Computed values

Within r2SCAN+rVV10 on rescaled r2SCAN geometries, interstitial O in VC (Fm-3m) (O takes a site of C and pushes that atom out, under 1 bar of O2, if no compound forms) (remark: not checked against measurements; run without spin, though r2SCAN would give the crystal moments) is found to have a log₁₀ ceq (dissolved O atoms per host atom, T = 100 °C) of -6.4, a log₁₀ ceq (dissolved O atoms per host atom, T = 400 °C) of -5.2 and a log₁₀ ceq (dissolved O atoms per host atom, T = 800 °C) of -4.6.